When rhombohedral CuAl₄ [R3̄m] is calculated with MS-PBEl, the DOS near E_F (about ±0.2 eV) is 0.358 states/eV per atom.
We ran GGA-PBEsol on orthorhombic SrAuZn [Pnma] and found that its bulk elastic modulus is 56 GPa.
When rhombohedral Sb₃Se₄ [R3̄m] is calculated with HSE12s, the DOS near E_F (about ±0.2 eV) is 0.379 states/eV per atom.
We ran r²SCAN on cubic KSrRhH₆ [F4̄3m] and found that its mean atomic volume is 12.8 Å³/atom.
We ran r2SCAN+SOC on a Ge-for-Si substitution (Ge_{Si}) in trigonal Sc₆PdSi₂ [P31m] (sublattice concentration 1/6) (remark: doubtful: the cells may differ in a second way, such as a distortion that only some of them made, so their differences needn't come from the stated change) and found that its DOS near E_F (about ±0.4 eV) is 1.097 states/eV per atom.
When quadruple perovskite Cu₃AgV₄O₁₂ is calculated with PBEsol+DMFT, the largest long-lived d-shell local moment in the paramagnetic state is 0.631 μ_B, the highest instantaneous on-site magnetic moment of the d electrons is 1.554 μ_B and the quasiparticle mass enhancement 1/Z is 3.077.
When orthorhombic Ru₅Ni₆Co [Immm] is calculated with GGA-PBEsol, the magnetic moment is 0.13 μ_B/atom.
We ran r2SCAN+rVV10 on tetragonal SrMgPdSi₂ [I4̄m2] and found that its ΔE_f is -0.59 eV per atom.